First-principles data

triclinic FeN4(110) surface (#2), 7.1 Å thick by PBEsol -> density of states N(E) averaged over approximately EF ± 0.2 eV 0.371 states/eV per atom, max. atomic spin moment ms 0.000 Bohr magnetons, near-EF spin polarization -42.59 %
orthorhombic Ni2Ta2GeSi (#26), point defect As_Si, site fraction 1/4 by HSE06 -> density of states N(E) averaged over approximately EF ± 0.4 eV 0.362 states/eV per atom
MgGeO3 ilmenite(10-11) surface, 16.4 Å thick by r²SCAN -> ionization potential (IP) 6.2 eV
La6CuSe5 (C2/m), neutral Se vacancy (site 1 of 3), 36-atom cell, from the pure elements by HSE06 (remark: doubtful: it includes the strain energy of another functional's geometry) -> E_f 4.9 eV
monoclinic Pb4S3Se(010) surface (#11), 10.5 Å thick by LDA -> ionization potential (IP) 4.8 eV
rhombohedral SnRh3Sr2 (#166), point defect Ba_Sr, site fraction 1/8 by mBEEF (remark: doubtful: it includes the strain energy of another functional's geometry) -> substitution energy E_sub 0.3 eV
tetragonal Ni4CaSi6 (#121), point defect Zn_Si (8-fold site), site fraction 1/18 by r2SCAN+SOC -> density of states N(E) averaged over approximately EF ± 0.4 eV 0.336 states/eV per atom
Heusler AlCo2Zr, point defect Ge_Al, site fraction 1/8 by r²SCAN -> density of states N(E) averaged over approximately EF ± 0.4 eV 0.402 states/eV per atom, near-EF spin polarization 62.15 %, total spin moment per cell 9 Bohr magnetons, max. atomic spin moment ms 0.883 Bohr magnetons
monoclinic MgKSbBr2Cl4 (#5) by PBEsol (remark: doubtful) -> CBM effective mass 1.12 m_0
trigonal Zn8RuMg3 (#156), neutral point defect Va_Mg (next to 4 Mg and 12 Zn), 36-atom simulation cell, with respect to the elemental phases by r²SCAN -> E_f 1.4 eV
YNi4P2 (P42/mnm), (001) surface, 5.3 Å film by r²SCAN -> vacuum work function 4.0 eV
orthorhombic ZnCdMgTe3(010) surface (#44), 11.2 Å thick by PBEsol -> ionization potential (IP) 5.4 eV
orthorhombic BiCaO2I(110) surface (#63), 5.2 Å thick by r²SCAN -> ionization potential (IP) 5.4 eV
cubic GaNi4Zr (#216), neutral point defect Va_Ga, 24-atom simulation cell by r2SCAN-L -> density of states N(E) averaged over approximately EF ± 0.4 eV 0.836 states/eV per atom
trigonal In4NP3 (#156) by r²SCAN -> a 4.020 Å, c-axis lattice parameter 13.19 Å, ρ 5.093 g/cc, average distance from each atom to its closest neighbor 2.406 Å, smallest interatomic separation 2.169 Å
cubic CrV(111) surface (#227), 10.0 Å thick by r2SCAN+rVV10 -> vacuum work function 4.2 eV